Calculated properties

LaAg2Si2 (Fmmm) by DFT-HSE06 → DOS within ~0.4 eV of EF 0.203 states/eV per atom